DFT results

compound & space group & method & remark & enthalpy of formation [eV per atom] \\
\hline
Pb4Sn3Se7 & R3m & vdW-DF-C09 & doubtful: it includes the strain energy of another functional's geometry & -0.6 \\
Co7PdGe4 & P-3m1, no. 164 & HSE06 & doubtful: it includes the strain energy of another functional's geometry & 0.2 \\
CoTa4W5 & P4/mmm, no. 123 & PET-OMat-S (machine-learned potential) & - & 0.0 \\
Ir2FeV & Pmmm, no. 47 & AM05 & - & -0.3 \\